First-principles data

α-quartz SiO2(0001) with 9.7 geminal silanols per nm², band of the symmetric Si-O stretch of OH bonded to Si (2 modes per cell) at the reacting site before the step O-H* + HfCl4 → O-HfCl3* + HCl, 1.4 nm² cell; DFT-PBEsol (remark: not checked against measurements; less sure, as it couples to atoms that were held); I_IR per cell (E ⊥ surface) 110 km/mol